First-principles data

We ran r2SCAN+rVV10 on a freestanding HfO2 membrane with (101) faces and 12 cation layers, derived from the polar oIII polymorph (Pca2_1) (polar axis along c, 3 H2O adsorbed on each surface and 1 H⁺ transferred from the positive to the negative surface per 36 Å² cell) (remark: not checked against measurements; the bare film is only metastable) and found that its energy change from the bare film (per cell, taking up H2O, negative if favorable) is -11.787 eV. We ran rev-vdW-DF2 on the band of the C-H stretch of CH bonded to three C (16 modes per cell) on diamond(100)-(2×1), with one H on each dimer atom (1.0 nm² supercell) and found that its mean length of the stretching bonds is 1.106 Å. We ran DD-PBE0 on HSE06 geometries on a Ni_Si center in zinc-blende SiC (3C polytype, charge +1, spin 1/2, about C3v symmetry, nucleus: C with 3 Si at 1.88 Å and 1 Ni at 1.93 Å, 1.93 Å from the atom with the most spin) and found that its isotropic ¹³C hyperfine coupling a is 57.3 MHz, its axial ¹³C hyperfine coupling b (A∥ = a + 2b) is 27.0 MHz and its net spin on the atom (in its Voronoi cell) is 0.272 electrons. We ran HSE06 on a Ga_Ti center in rutile TiO2 (spin state with total moment 2 μB for defect charge +1 and 1 μB for defect charge 0) (remark: depends on the cell's size) and found that its mass-weighted displacement ΔQ between the charge states (+1/0) is 3.36 amu^½ Å and its largest displacement of an atom between the charge states (+1/0) is 0.24 Å. When a single Re adatom at a B step (with a triangular microfacet) of Re(0001) is calculated with transition-state theory on PBEsol with r2SCAN+rVV10's prefactor (remark: the same calculation in r2SCAN+rVV10 missed its lab check on barriers), the rate per path of descending the step by a hop (25 °C) is 5e-13 s⁻¹, the rate per path of descending the step by a hop (100 °C) is 4.8e-08 s⁻¹, the rate per path of descending the step by a hop (250 °C) is 0.023 s⁻¹ and the rate per path of descending the step by a hop (400 °C) is 33 s⁻¹. We ran HSE06 on r2SCAN geometries on an O atom (bonded to 3 In and 1 Zn; 3.70 Å from the defect) at an O vacancy holding two H (charge 0; as two H on metals; the missing O was bonded to 1 In and 2 Zn; nearest metals Zn at 1.9 Å, In at 2.1 Å, Zn at 2.1 Å, Zn at 2.8 Å and Zn at 3.0 Å) in amorphous InGaZnO_x (In/Ga/Zn molar ratio 5/1/6) (remark: such values missed their lab check; a learned potential made the glass; includes a lasting rearrangement of the glass) and found that its quadrupole coupling C_Q of ¹⁷O is 3.02 MHz. When gaseous Ru(PhEt) (name: (ethylbenzene)ruthenium) is calculated with G0W0@ωB97X-D3(BJ)//ωB97X-D3(BJ) (remark: not checked against measurements), the binding energy of occupied level 25 (counted from the highest, with levels of like energy grouped) is 24.7 eV and the binding energy of occupied level 26 (counted from the highest, with levels of like energy grouped) is 26.3 eV. When wurtzite ZnO with 8.33% Cd on the cation sublattice ((0001) film, equibiaxial strain +2%, one SQS realization, cell contents Zn44Cd4O48) is calculated with r2SCAN+rVV10, the volume per cation site is 24.42 Å³, the c/a ratio is 1.539, the mean internal parameter u is 0.3924 and the mean in-plane stress (positive if tensile) is 3.9 GPa. When the reaction Ir(MeCp)(cod)* → Ir(cyclo[CCH2CH2CHCHCH2CH2CH])(MeCp)* + H* on Ir(111) precovered with 7.4 O per nm² (1.61 nm² cell, cod: 1,5-cyclooctadiene) is calculated with harmonic transition-state theory on RPBE//rev-vdW-DF2 (remark: includes a transfer of charge that depends on the cell, and is probably overstated; may be too fast, as any rise to the separated fragments isn't counted; the reactant is unbound in this method, so this means little), the log10 of the forward rate constant in s⁻¹ (200 °C) is -6.3, the log10 of the forward rate constant in s⁻¹ (300 °C) is -2.9 and the log10 of the forward rate constant in s⁻¹ (400 °C) is -0.6. We ran r2SCAN + one-dimensional multiphonon theory with HSE06 coupling on Ge on Ga's site next to Mn on Ga's site in wurtzite GaN (P63mc) (net spin 3 μB at charge +2 and 4 μB at charge +1) (remark: the pair isn't bound at some charges; from an extrapolated curve; other routes probably dominate; such values missed their lab check badly, and real capture can be far faster) and found that its direct multiphonon capture cross-section at 300 K (electron capture at charge +2) is 4.5e-21 cm². When an H atom (neighbours Ga at 1.52 Å (which has 3 O); nearest O at 2.32 and 2.63 Å) at an O vacancy holding one H (charge -1; as H on metal; the missing O was bonded to 1 In, 1 Ga and 1 Zn; nearest metals Zn at 1.7 Å, In at 1.9 Å, Ga at 2.3 Å, Ga at 2.6 Å and Ga at 3.1 Å) in amorphous-phase InGaZnO4 is calculated with r2SCAN (remark: such values missed their lab check, which had only other elements; a learned potential made the glass; it may ionize in a larger cell; metals trap two of the electrons, and in HSE06 such forms are almost never as stable as charge +1), the quadrupole coupling C_Q of ²H is 0.083 MHz and the field-gradient asymmetry η is 0.05. When an H on metal at an O vacancy holding two H (charge 0) in amorphous In-Zn oxide (In:Zn = 1:2) is calculated with LAK on r2SCAN geometries (remark: such values missed their lab check, which had only other elements; a learned potential made the glass; some sites include a lasting rearrangement of the glass), the size of the quadrupole coupling C_Q of ²H (mean over 16 sites) is 0.052 MHz, the size of the quadrupole coupling C_Q of ²H (lowest of 16 sites) is 0.036 MHz, the size of the quadrupole coupling C_Q of ²H (highest of 16 sites) is 0.098 MHz, the scatter (1σ) of the size of the quadrupole coupling C_Q of ²H (over 16 sites) is 0.014 MHz, the size of the quadrupole coupling C_Q of ²H (mean over the 8 sites where it's bonded to 1 In and 1 Zn) is 0.056 MHz and the size of the quadrupole coupling C_Q of ²H (mean over the 3 sites where it's bonded to 1 In and 2 Zn) is 0.050 MHz. We ran RPBE//r2SCAN+rVV10 on a neutral N atom on Si's site in clean Si(001)-2x1 with its in-plane lattice constant changed by −3.0% (surface cell area 2.22 nm²) (remark: r2SCAN+rVV10 missed its lab check; includes a rearrangement of the surface; the dopant has lost some of that site's bonds) and found that its segregation energy from the ninth atomic layer to the second atomic layer (negative if favourable) is -0.88 eV. We ran HSE06 on r2SCAN geometries on a Ga atom (bonded to 4 O; 3.84 Å from the defect) at interstitial H (charge -1; as H on metal; nearest metals Zn at 1.7 Å, Zn at 2.0 Å, Zn at 2.4 Å, Zn at 2.5 Å and Zn at 2.9 Å) in non-crystalline Ga-Zn oxide of metal composition Ga:Zn = 1:5 (remark: such values missed their lab check; a learned potential made the glass; usually not the lowest form at this charge) and found that its quadrupole coupling C_Q of ⁷¹Ga is -12.8 MHz. We ran r2SCAN+rVV10 on Mo(CO)6 adsorbed on bare GaAs(110) (coverage 0.74 per nm², intact) and found that its shortest nonbonded distance from adsorbate O to surface Ga is 2.70 Å and its largest change in Mo-C bond length on adsorption is -0.020 Å. We ran G0W0@ωB97X-D3(BJ)//ωB97X-D3(BJ) on gaseous Hf(NMe2)2(OMe) (name: bis(dimethylamido)(methoxo)hafnium) (remark: not checked against measurements) and found that its binding energy of occupied level 19 (counted from the highest, with levels of like energy grouped) is 26.9 eV, its binding energy of occupied level 20 (counted from the highest, with levels of like energy grouped) is 29.9 eV and its binding energy of occupied level 21 (counted from the highest, with levels of like energy grouped) is 39.1 eV. When the band of the bend of OH bonded to Si (4 modes per cell) at the reacting site before the step O-H* + Hf(NMe2)4 → O-Hf(NMe2)3* + HNMe2 on β-Si3N4(0001) (OH: 6.0 nm⁻², NH: 6.0 nm⁻²) (1.5 nm² supercell) is calculated with PBEsol (remark: not checked against measurements), the infrared intensity (per cell, field normal to the surface) is 100 km/mol. When CH3CHCH3(a) → CH3CHCH2(a) + H(a) on TiN(100)-N/Ti is calculated with optB88-vdW//rev-vdW-DF2 (remark: the same calculation in rev-vdW-DF2 missed its lab check), the activation barrier from the adsorbed reactant is 1.22 eV. When an O atom (bonded to 4 Zn; 3.44 Å from the defect) at an O vacancy (charge 0; the missing O was bonded to 4 Zn; nearest metals Zn at 1.6 Å, Zn at 1.9 Å, Zn at 1.9 Å, Zn at 3.0 Å and In at 3.6 Å) in amorphous In-Ga-Zn oxide (In:Ga:Zn = 1:1:4) is calculated with r2SCAN (remark: not checked against measurements; a learned potential made the glass; with the core hole its sign may differ), the initial-state O 1s binding-energy shift (relative to its element's mean in the defect-free film) is -0.03 eV and the initial-state O 1s binding-energy shift (relative to the same atom without the defect) is -0.17 eV. When a Pt_Zn center in MgZn3Se4 (P-43m) (ordered alloy) is calculated with DD-RSH-CAM, the highest stable charge is 1 e and the lowest stable charge is -2 e. We ran optB88-vdW//rev-vdW-DF2 on *N2O → *NO + *N on Mo(110) predosed with chlorine to 8.9 atoms nm⁻² (1.12 nm² surface supercell) (remark: the same calculation in rev-vdW-DF2 missed its lab check on clean surfaces' barriers; the layer rearranges into a higher form than its reference, and a lower one may exist) and found that its reverse activation barrier from the separately adsorbed products is 1.97 eV and its energy of the transition state relative to the gas-phase reactant is -0.58 eV. We ran harmonic transition-state theory on RPBE//rev-vdW-DF2 on the reaction Mo(CO)5* → Mo(CO)4* + CO* on Mo/N-terminated β-Mo2N(001) (remark: only an estimate, as no saddle converged) and found that its log10 of the forward rate constant in s⁻¹ (200 °C) is 8.9, its log10 of the forward rate constant in s⁻¹ (300 °C) is 9.6 and its log10 of the forward rate constant in s⁻¹ (400 °C) is 10.0. We ran HSE06 on wurtzite ZnS with Mg on 16.7% of the cation sites (stress-free, one quasi-random Zn40Mg8S48 cell, single domain) (remark: not checked against measurements) and found that its elastic constant C11 is 115 GPa, its elastic constant C12 is 55 GPa, its elastic constant C13 is 44 GPa, its elastic constant C33 is 131 GPa and its elastic constant C44 is 27 GPa. When an ordered monolayer of the thiol C6H5F9S (R-SH → RS* + ½ H2, R = 1H,1H,2H,2H-perfluorohexyl) on Ta(110) (clean surface) (packing density 3.72 molecules/nm², 2 per supercell) is calculated with rev-vdW-DF2 (remark: this kind of calculation missed its lab check), the monolayer thickness (from the uncoated surface's top atom to the molecules', not counting H) is 9.6 Å. We ran HSE06 on r2SCAN+rVV10 geometries on layered hexagonal (held flat) Al0.67Sc0.33N with Hf on 2.08% of the cation sites and C on 2.08% of the anion sites (stress-free, one quasi-random Al31Sc16HfCN47 cell) (remark: not checked against measurements) and found that its highest filled level relative to the wurtzite phase's (aligned at the anions) is 0.87 eV and its lowest empty level relative to the wurtzite phase's (aligned at the anions) is -0.59 eV. We ran r2SCAN on r2SCAN+rVV10 geometries on one triplet O2 molecule in vitreous As2Se3 (at one supercell's bottleneck, with a closest O–Se contact of 2.81 Å and its centre 1.79 Å from the nearest atom of the empty host) (remark: not checked against measurements; a learned potential made the glass; the search can miss sites where the gas takes an electron or reacts; a lower path may be missing; the top is approximate, as no saddle converged) and found that its barrier to permeation (highest point of the easiest path through the glass, relative to the free gas) is 0.95 eV and its barrier to diffusion (highest point of the easiest path through the glass, relative to the lowest site) is 0.87 eV. We ran HSE06 ΔSCF on r2SCAN+rVV10 geometries on a Zn atom (bonded to 2 C, and to 2 O of the surface) of intact adsorbed ZnEt2 on hydroxylated m-ZrO2(-111) at a bridging OH coverage of 4.5 nm⁻² (at a coverage of 0.75/nm²) (remark: not checked against measurements; a bond of the surface opens) and found that its core-level Zn 2p3/2 binding-energy shift (relative to Zn bonded to 2 C in gaseous ZnEt2) is -2.78 eV. We ran ωB97M-V/SMD//B3LYP-D4 on the aqueous cleavage of the In-O bond of In(OH)2(H2O)-OZn(OH)(H2O)2 (a cluster model of an oxide of In, Ga, Zn or Sn, such as IGZO or ITO) by F⁻ (1 M etchant, 3 more waters treated explicitly, bond from the metal to the incoming group forms first) (remark: this method missed its lab check; the metal has fewer neighbors than in many solids, so may react far more easily than its film; the metal may hold too few waters; ωB97M-V's barriers on metals are below measured ones; forms with a further bridge, which can be much lower, were left out) and found that its log10 of the Eyring rate per bond in s⁻¹ (25 °C, 1 mol/L of etchant) is 6.6. We ran RPBE//rev-vdW-DF2 on the reaction H2O* → OH* + H* on Ru(0001) precovered with 6.9 CH3 per nm² (1.02 nm² cell) (remark: any barrier to entering the layer is left out) and found that its energy of the transition state relative to the gas-phase reactant is 0.80 eV. When SF6 adsorbed on bare Si0.5Ge0.5(100), with buckled dimers (p(2×2)) (coverage 0.82 per nm², intact) is calculated with rev-vdW-DF2//r2SCAN+rVV10 (remark: the same calculation in r2SCAN+rVV10 missed its lab check; one random arrangement of the alloy; at best metastable, as a reacted form is lower in r2SCAN+rVV10), the adsorption energy (negative if bound) is -0.23 eV. We ran rev-vdW-DF2 on the band of the bend of SiH bonded to three Si (2 modes per cell) at the reacting site after the step O-H* + HfCl4 → O-HfCl3* + HCl on Si(100)-2×1 saturated with one OH and one H per dimer (OH groups aligned on one side of the row) (1.2 nm² supercell) (remark: not checked against measurements; the product may have lower forms) and found that its infrared intensity (per cell, field normal to the surface) is 1.0 km/mol. We ran optB86b-vdW on r2SCAN geometries on interstitial vanadium diffusion in NbSi2 (P6222) (remark: not checked against measurements) and found that its migration barrier (in all three dimensions) is 1.13 eV and its solution energy at the highest saddle (against bulk V) is 4.34 eV.